Simulation summary

Compound & Space group & Case & Functional & Remark & Result \\
\hline
WLiRbO4 & #82 & (100) surface plane, film thickness 5.8 Å & DFT-HSE06 & - & electron affinity 1.09 eV \\
BaCu2Si & Pmmn & (100) surface, 6.2 Å film & DFT-r2SCAN & - & mean distance to the nearest neighbour 2.566 Å; distance between the film's outermost nuclei 5.309 Å; shortest distance between two atoms 2.353 Å \\
SnFrBr3 & #221 & Al atom occupying a Sn lattice site, 25% Al-doped & DFT-HSE06 & doubtful & calculated widest gap near the Fermi level 0.643 eV; net spin moment of the cell 0.500 μB; largest spin moment on one atom 0.111 μB \\
Zn2CuY3 & #123 & (101) surface plane, film thickness 13.2 Å & HSE12 & - & density of states within about 0.2 eV of the Fermi level 0.526 states/eV per atom \\
Sn3HfCd4O12 & #2 & - & DFT-r2SCAN & - & density 7.971 g/cm³; mean distance to the nearest neighbour 2.105 Å; lattice constant a 5.492 Å; lattice constant b 5.627 Å; lattice constant c 7.929 Å; mean distance from Sn to its 6 nearest neighbours 2.072 Å \\
Ag5Pt3 & #166 & Au atom occupying an Ag lattice site (site 1 of 3), 1 out of 20 & DFT-r2SCAN & - & density of states within about 0.4 eV of the Fermi level 0.386 states/eV per atom \\
AlRh2Mg2 & #127 & - & DFT-r2SCAN & - & formation energy -0.65 eV per atom \\
AgCu3Br2Cl6 & #8 & - & r²SCAN+D3(BJ) & doubtful: a missing or small moment may come from starting with too little spin, or none & net magnetic moment 0.25 μB per atom \\